Calculated properties

Task: estimate the DFT (r2SCAN) result for Au1 Ba1 Ge3 in I4mm, no. 107.
Answer: Au-site V_zz -2.75 ×10²¹ V/m² and η_Q(Au) 0.00

Q: What does r2SCAN+rVV10 with HSE06 band edges give for a S-for-O substitution in C10H6N2O4 in P-1, no. 2 (Wyckoff position 2i (0.29, 0.43, 0.92), chemical potentials set by the decomposition products)?
A: The formation energy at the VBM for charge state +1 is 0.12 eV and the formation energy at the VBM for charge state 0 is -0.09 eV.

Q: What does DFT (r2SCAN) give for the 193Ir Mössbauer spectrum of Au1 Ir1 La6 Ru2 in R3, no. 146?
A: The Ir Mössbauer ΔE_Q is -1.37 mm/s, the Ir-site V_zz is -8.89 ×10²¹ V/m² and the η_Q(Ir) is 0.00.

Q: What does r2SCAN+rVV10 give for the 197Au Mössbauer spectrum of RbAuHfTe3 in P21/m?
A: The Au Mössbauer ΔE_Q is 0.45 mm/s, the Au-site V_zz is 3.87 ×10²¹ V/m² and the η_Q(Au) is 0.76.

Task: estimate the DFT (r2SCAN) result for Ir3 Mn2 Ni3 in Pmmm, no. 47.
Answer: η_Q(Mn) 0.17

Q: What does DFT (r2SCAN) give for Rh2 Sm3 in R-3, no. 148?
A: The E_above_hull is 5 meV per atom.

Task: estimate the DFT (r2SCAN) result for the 193Ir Mössbauer spectrum of Ge1 Ir1 Li1 in P4/nmm, no. 129.
Answer: Ir Mössbauer ΔE_Q 3.59 mm/s, Ir-site V_zz 23.3 ×10²¹ V/m² and η_Q(Ir) 0.00

Task: estimate the r2SCAN with spin–orbit coupling result for Fe3 Mg1 P4 Ru3 in P-6m2, no. 187.
Answer: m_orb(Ru) for M ∥ c 0.008 μ_B, μ_orb of Fe (spins ∥ [120]) 0.043 μ_B and μ_orb of Ru (spins ∥ [120]) 0.021 μ_B

Task: estimate the hybrid DFT (HSE06) result for a C-for-Al substitution in C54 RuAl2 (remark: further charges may be stable).
Answer: (2-/-) level relative to the valence band maximum 0.29 eV and (2-/-) level's depth below the conduction band minimum 0.30 eV

Q: What does DFT (r2SCAN) give for Ag2 As1 Cu1 O4 in P1, no. 1?
A: The electron effective mass including polaronic renormalisation is 1.5 m_e.

Q: What does r2SCAN with spin–orbit coupling give for MnAsS in Pmn21?
A: The magnetocrystalline anisotropy constant is 0.0079 MJ/m³ and the magneto-crystalline anisotropy energy E_MCA is 0.0028 meV per magnetic atom.

Q: What does r2SCAN with spin–orbit coupling give for Mn1 O6 Sn1 Sr2 in Fm-3m, no. 225?
A: The m_orb(Mn) for M ∥ c is -0.019 μ_B and the orbital moment of Mn for a-axis magnetisation is -0.018 μ_B.

Task: estimate the DFT (r2SCAN) result for Ge2 La2 Sc1 in P4/mbm, no. 127.
Answer: universal anisotropy factor A_U 0.49

Q: What does DFT (r2SCAN) give for Au2 Mg1 Zn1 in P4/mmm, no. 123?
A: The magnitude of C_Q(Au) is 40.7 MHz and the highest pure quadrupole resonance frequency of gold is 20.4 MHz.

Task: estimate the hybrid DFT (HSE06) result for interstitial La (La_i) diffusion in Mg1 O1 in Fm-3m, no. 225 (rock-salt, triply positive) (remark: The forms with the most distant displaced atom had only the larger supercell's lighter search, so a lower path is likelier than usual; Form A was met only in that search, so a lower form is likelier than usual too; In r2SCAN a form with the displaced Mg atom 7.5 Å from the guest lies within 0.3 eV of form A, so the defect may break up before it travels).
Answer: 3D migration barrier 3.92 eV

Task: estimate the DFT (r2SCAN) result for Ca1 Fe1 Si2 in P21/m, no. 11.
Answer: T_MF 537 K and Weiss temperature θ_W -370 K

Task: estimate the DFT (r2SCAN) result for Sc2 Ti1 Zn3 in P4/mmm, no. 123.
Answer: Weiss temperature θ_W -64 K

Task: estimate the DFT (r2SCAN) result for As1 Ca1 Pt1 in P-6m2, no. 187.
Answer: visible transmittance T_vis at a film thickness of 10 nm 47 %

Q: What does DFT (r2SCAN) give for Be2TeSe in I-42d?
A: The highest linear electro-optical (Pockels) coefficient is 0.37 pm/V, the maximum electro-optic figure of merit n³r is 5.82 pm/V and the largest electro-optic n³r normalised to the permittivity along the field is 0.73 pm/V.

Task: estimate the hybrid DFT (HSE06) result for a vacancy of O next to interstitial H in rhombohedral LaAlO3 in R-3c (remark: shallow levels aren't counted).
Answer: maximum stable charge 3 e

Task: estimate the HSE06 with spin–orbit coupling result for the Al0.4375In0.5625P/AlP0.1875As0.8125 interface, pseudomorphic on Al0.4375In0.5625P(001).
Answer: ΔE_c (AlP0.1875As0.8125 relative to Al0.4375In0.5625P) -0.250 eV

Q: What does r2SCAN with spin–orbit coupling give for Ti3Fe2Ni in P4/mmm?
A: The m_orb(Fe) for M ∥ c is 0.025 μ_B and the orbital moment of Fe for a-axis magnetisation is 0.025 μ_B.

Q: What does DFT (r2SCAN) give for Ag2 Au2 Ba1 Ca1 in P-3m1, no. 164?
A: The magnitude of C_Q(Au) is 238 MHz and the highest pure quadrupole resonance frequency of gold is 119 MHz.

Task: estimate the r2SCAN+rVV10 result for Ba2 Ga1 Pt1 in R3m, no. 160.
Answer: Pt-site V_zz 29.4 ×10²¹ V/m² and η_Q(Pt) 0.00